{"formula": "aqueous conversion of [Pb(H3SiO4)(H2O)3]⁺ (distorted seesaw, singlet, ligand bound by 1 O, protonated at O ×3) to [Pb(H3SiO4)(H2O)4]⁺ (square pyramidal, singlet, ligand bound by 1 O, protonated at O ×3)", "case": "balanced by liquid water; ligand, in any protonation state: silicate", "xc": "r2SCAN-D4/SMD//B3LYP-D4 with no outer waters", "remark": "not checked against measurements", "standard-state Gibbs free energy change (25 °C) [kJ/mol]": 7.5}